Boltzmann equation in r²SCAN+U gives AlCoLa2O6 (R-3, #148) (temperature: 300) an isotropically averaged lattice contribution to the thermal conductivity at 300 K (DFT+U, r2SCAN functional) of 5.40 W/(m·K), a smallest principal value of the lattice thermal conductivity tensor at 300 K from the Boltzmann transport equation with r²SCAN+U of 4.85 W/(m·K), a ratio of maximum to minimum directional lattice thermal conductivity at 300 K from the Boltzmann transport equation with r2SCAN+U of 1.34, a mean phonon Γ/ω (r2SCAN+U, 300 K) of 2.3 % and a κC/(κP + κC) at T = 300 K (r2SCAN+U phonon BTE) of 9 %.

Boltzmann equation in r²SCAN+U predicts that Mn2F5 (P-1) (temperature: 300) (remark: without scattering by spins) has an isotropically averaged lattice contribution to the thermal conductivity at 300 K (DFT+U, r2SCAN functional) of 2.06 W/(m·K) and a smallest principal value of the lattice thermal conductivity tensor at 300 K from the Boltzmann transport equation with r²SCAN+U of 1.19 W/(m·K).

Boltzmann equation in r²SCAN+U gives rutile MnF2 (P42/mnm, #136) (remark: without scattering by spins) an isotropically averaged lattice contribution to the thermal conductivity at 300 K (DFT+U, r2SCAN functional) of 7.27 W/(m·K) and a smallest principal value of the lattice thermal conductivity tensor at 300 K from the Boltzmann transport equation with r²SCAN+U of 6.32 W/(m·K). Measurements on it find a thermal conductivity of 7.7 W/(m K) (single crystal, along a, 300 K).

Boltzmann equation in r²SCAN+U gives GaCoPr2O6 (R-3, #148) (temperature: 300) an isotropically averaged lattice contribution to the thermal conductivity at 300 K (DFT+U, r2SCAN functional) of 3.15 W/(m·K), a smallest principal value of the lattice thermal conductivity tensor at 300 K from the Boltzmann transport equation with r²SCAN+U of 2.84 W/(m·K), a ratio of maximum to minimum directional lattice thermal conductivity at 300 K from the Boltzmann transport equation with r2SCAN+U of 1.33, a mean phonon Γ/ω (r2SCAN+U, 300 K) of 3.2 % and a κC/(κP + κC) at T = 300 K (r2SCAN+U phonon BTE) of 13 %.